At the DFT (PBEsol) level, GaPt6Sc (P4/mmm, #123) shows a c33 of 324.8 GPa, a c44 of 111.0 GPa, an isotropic Poisson ratio (VRH) of 0.334, a polycrystalline longitudinal sound velocity of 4.487 km/s, an aggregate shear-wave velocity VS of 2.243 km/s and a Debye temperature from elastic constants of 303.2 K.

According to DFT (PBEsol), Ni3PdB2 (Fmm2, #42) (+1% uniaxial strain along [100]) has a near-Fermi-level density of states (DOS, window half-width ≈ 0.2 eV) of 0.565 states/eV per atom, a strain energy per atom of 0.646 meV atom⁻¹ and a longitudinal stress in uniaxial tension (+) or compression (−) of 2.481 GPa.

According to DFT (PBEsol), LaCrCl2F4 (I4/mmm) (+2% biaxial strain in the (001) plane, other dimensions held) has a magnetic moment per atom of 0.38 μB/atom.

At the rVV10 level, Nb2SSeTe2 (P3m1) (P3m1 order with 20% unlike pairs) shows a ΔEf of -0.66 eV/atom.